tetragonal YTiCu2 (P4/mmm, No. 123); HSE06 (remark: doubtful); volume: 18.0 A^3/atom